First-principles data

neighbouring Nb_W + F_Se defect pair in a free-standing 2H-WSe2 monolayer by DFT-HSE06 (remark: not checked against measurements) => formation energy when neutral (from bcc Nb, F2 gas, bcc W and solid Se) -2.72 eV